Formula & Symmetry & Case & Method & Remark & Isotropic ²⁹Si hyperfine coupling a [MHz] & Axial ²⁹Si hyperfine coupling b (A∥ = a + 2b) [MHz] \\
\hline
diamond cubic Si & Fd-3m & Ga on Si's site next to interstitial Co, charge 0, spin 1, about C3v symmetry, nucleus: Si with 4 Si at 2.35 to 2.36 Å, 4.49 Å from the atom with the most spin, mean of 6 alike & PBEsol on HSE06 geometries & the isotropic part lacks core polarization & -5.17 & -1.12 \\